Q: What does DFT-PBE give for the (10-10) surface of hexagonal Pd2Ge (P-62m) (5.8 Å film)?
A: The work function is 4.5 eV.

Q: What does DFT-PBE give for the (11-20) surface of PdTeSe (P3m1) (7.8 Å film)?
A: The work function is 4.7 eV.

Task: estimate the revPBE result for the (111) surface of VPt3 (Pm-3m) (8.9 Å film).
Answer: work function 5.1 eV

Task: estimate the DFT-r2SCAN result for the (110) facet of B2 CoFe (12.1 Å slab).
Answer: work function 4.9 eV

Q: What does DFT-r2SCAN give for chlorine incorporated on the selenium sublattice in a sheet of MoSSe (dopant: Cl, 25%) (remark: doubtful)?
A: The work function is 4.2 eV.

Q: What does DFT-PBEsol give for the (110) facet of TiTaNb2C4 (titanium tantalum niobium carbide) (P4mm) (6.6 Å slab)?
A: The work function is 3.6 eV.

Task: estimate the DFT-r2SCAN result for the (110) facet of NbP (niobium phosphide) (I41md) (3.5 Å slab).
Answer: work function 4.3 eV

Task: estimate the PBE+D3 result for a 2D form of TlGaSeTe (P-3m1) (1-layer-thick film) (remark: doubtful).
Answer: work function 4.7 eV

Task: estimate the DFT-PBE result for the (100) facet of TaVP2 (tantalum vanadium phosphide) (Imm2) (8.0 Å slab).
Answer: work function 4.7 eV

Task: estimate the DFT-PBE result for a 2D form of Mn2P2SeS5 (remark: not the ground state; doubtful).
Answer: work function 5.0 eV

Q: What does DFT-PBEsol give for the (001) facet of MnP-type ZrTe (3.5 Å slab)?
A: The work function is 4.1 eV.

Task: estimate the DFT-PBEsol result for the (001) facet of CoB (cobalt boride) (Pnma) (3.9 Å slab).
Answer: work function 5.3 eV